First-principles data

- amorphous ZnSnO3, reaction Zn-O + H2 → Zn-H + H-O of one molecule with one Zn-O bond, at one 2 Å bond picked for a low transition state, with the attacked Zn bonded to 4 O, and the leaving O to 1 Zn and 2 Sn at angles of 102° and 117° to the bond, with the molecule beside it, before it reacts: r2SCAN+rVV10 (remark: a learned potential made the glass; other bonds change too) distance between the attacked Zn and the leaving O 3.08 Å, interatomic distance from the attacked Zn center to the attacking H of the reacting molecule 1.92 Å, distance of the transferred hydrogen from the incoming molecule's attacking hydrogen 0.79 Å, d(O_leaving–H_transferred) 2.12 Å